{"compound": "O vacancy with added H and OH near the interface of SiO2 on the polar faces of 4H-SiC", "system": "depth 0.7 Å in a-SiO2 from interface 2, on C-face 4H-SiC (000-1)", "method": "r²SCAN", "remark": "one site in one model; a lower structure may be missing; its depth differs with its charge; not checked against measurements", "passivation reaction energy (negative if exothermic) exchanging atoms with H2 molecules and O2 molecules (Fermi level at mid-gap of 4H-SiC) [eV]": -5.50, "passivation reaction energy (negative if exothermic) from H2O (Fermi level at mid-gap of 4H-SiC) [eV]": -3.02}